First-principles data

When CsCu2I3 (Cmcm) is calculated with r²SCAN+rVV10, the lowest zone-center optical phonon frequency is -34 cm⁻¹ and the highest zone-centre vibrational frequency including the LO shift is 157 cm⁻¹.

We ran r²SCAN+D4 on BrHfN (Pmmn) and found that its lowest zone-center optical phonon frequency is 56 cm⁻¹, its highest zone-centre vibrational frequency including the LO shift is 698 cm⁻¹ and its smallest principal static dielectric constant is 4.60.

When potassium copper niobium selenide (K2CuNbSe4) (Fddd) is calculated with r²SCAN+rVV10, the lowest zone-center optical phonon frequency is 23 cm⁻¹ and the highest zone-centre vibrational frequency including the LO shift is 342 cm⁻¹.

When K3S2Se2Ta (Fmm2) is calculated with r²SCAN+rVV10, the lowest zone-center optical phonon frequency is 61 cm⁻¹ and the highest zone-centre vibrational frequency including the LO shift is 445 cm⁻¹.

When LaMg4Pd2Pt2 (I4/mmm) is calculated with GGA-PBEsol, the lowest zone-center optical phonon frequency is 56 cm⁻¹, the frequency of the highest optical mode at q = 0 neglecting LO–TO splitting is 331 cm⁻¹ and the frequency of La vibrating in phase with its periodic images is 78 cm⁻¹.

We ran r²SCAN+rVV10 on sodium beryllium phosphide (NaBeP) (P63/mmc) and found that its lowest zone-center optical phonon frequency is 108 cm⁻¹ and its highest zone-centre vibrational frequency including the LO shift is 709 cm⁻¹.

We ran r²SCAN+rVV10 on Bi2F8O4Pb5 (I4/mmm) and found that its lowest zone-center optical phonon frequency is 26 cm⁻¹, its highest zone-centre vibrational frequency including the LO shift is 488 cm⁻¹ and its smallest principal static dielectric constant is 18.79.

When tin oxide (SnO) (Pmc21) is calculated with r²SCAN+rVV10, the lowest zone-center optical phonon frequency is 49 cm⁻¹ and the highest zone-centre vibrational frequency including the LO shift is 625 cm⁻¹.

When cesium potassium antimonide (CsK2Sb) (Fm-3m) is calculated with r²SCAN+rVV10, the lowest zone-center optical phonon frequency is 56 cm⁻¹ and the highest zone-centre vibrational frequency including the LO shift is 126 cm⁻¹.

When lithium chloride (LiCl) (Pm-3m) is calculated with r²SCAN+rVV10, the lowest zone-center optical phonon frequency is -139 cm⁻¹ and the highest zone-centre vibrational frequency including the LO shift is 342 cm⁻¹.

We ran r²SCAN+D4 on rhombohedral Bi2Se3 (R-3m) and found that its lowest zone-center optical phonon frequency is 39 cm⁻¹ and its highest zone-centre vibrational frequency including the LO shift is 183 cm⁻¹.

We ran r²SCAN+rVV10 on Cl3Cs4Te2 (I4/mmm) and found that its lowest zone-center optical phonon frequency is 20 cm⁻¹ and its frequency of the highest optical mode at q = 0 neglecting LO–TO splitting is 161 cm⁻¹.

We ran r²SCAN+rVV10 on cubic antiperovskite Mg3NSb and found that its lowest zone-center optical phonon frequency is 159 cm⁻¹, its highest zone-centre vibrational frequency including the LO shift is 536 cm⁻¹ and its average frequency of the IR-active modes is 192 cm⁻¹.

We ran r²SCAN+rVV10 on cesium hafnium sulfide (Cs2HfS3) (Cmcm) and found that its lowest zone-center optical phonon frequency is 38 cm⁻¹ and its highest zone-centre vibrational frequency including the LO shift is 409 cm⁻¹.

When barium cadmium phosphide (BaCd2P2) (P-3m1) is calculated with r²SCAN+rVV10, the lowest zone-center optical phonon frequency is 70 cm⁻¹, the highest zone-centre vibrational frequency including the LO shift is 284 cm⁻¹ and the average frequency of the IR-active modes is 177 cm⁻¹.

When I2NbO (C2) is calculated with r²SCAN+rVV10, the lowest zone-center optical phonon frequency is 55 cm⁻¹ and the highest zone-centre vibrational frequency including the LO shift is 742 cm⁻¹.

When iridium bromide (IrBr3) (R-3) is calculated with r²SCAN+rVV10, the lowest zone-center optical phonon frequency is 86 cm⁻¹, the highest zone-centre vibrational frequency including the LO shift is 229 cm⁻¹ and the smallest principal static dielectric constant is 4.56.

We ran r²SCAN+rVV10 on lithium gold selenide (Li3AuSe2) (R-3c) and found that its lowest zone-center optical phonon frequency is 47 cm⁻¹ and its highest zone-centre vibrational frequency including the LO shift is 364 cm⁻¹.

We ran r²SCAN+rVV10 on lithium copper zirconium sulfide (LiCuZrS3) (Cm) and found that its lowest zone-center optical phonon frequency is 69 cm⁻¹, its highest zone-centre vibrational frequency including the LO shift is 504 cm⁻¹ and its average frequency of the IR-active modes is 137 cm⁻¹.

We ran r²SCAN+rVV10 on HgPtSSe (P21) and found that its lowest zone-center optical phonon frequency is 41 cm⁻¹ and its highest zone-centre vibrational frequency including the LO shift is 367 cm⁻¹.

When PbI2 (C2/m) is calculated with r²SCAN+rVV10, the lowest zone-center optical phonon frequency is 20 cm⁻¹, the highest zone-centre vibrational frequency including the LO shift is 118 cm⁻¹ and the smallest principal static dielectric constant is 14.78.

When potassium palladium phosphide (K2PdP2) (Cmcm) is calculated with r²SCAN+rVV10, the lowest zone-center optical phonon frequency is 66 cm⁻¹ and the highest zone-centre vibrational frequency including the LO shift is 503 cm⁻¹.

When Li6BaZn2 (P4/mmm) is calculated with GGA-PBEsol, the lowest zone-center optical phonon frequency is 59 cm⁻¹, the frequency of the highest optical mode at q = 0 neglecting LO–TO splitting is 343 cm⁻¹ and the frequency of Ba vibrating in phase with its periodic images is 60 cm⁻¹.

We ran r²SCAN+rVV10 on I2Mg9Se8 (P-3m1) and found that its lowest zone-center optical phonon frequency is 18 cm⁻¹, its highest zone-centre vibrational frequency including the LO shift is 360 cm⁻¹ and its smallest principal static dielectric constant is 10.58.